Formula	Symmetry	Theory	Width of the hyperbolic frequency range [eV]	Absorptive part ε2 of the interband dielectric function averaged from 800 to 2500 nm
BaRh3Si2	P6/mmm	r2SCAN	0.00	24
Nb₁₀Ge₆N	P-31m	r2SCAN	0.00	46
Y₂Ni₃Al	P6₃/mmc	r2SCAN	0.00	36
Nb12CuSn3	Pmmm	r2SCAN	0.00	55